C7H10O5 (space group P1), at 3 GPa | revPBE0 | theoretical band gap Eg 7.3 eV
Sc₂B₃N₅ (space group I-4m2, no. 119) | SCAN+rVV10 | cell volume per atom 9 Å3/atom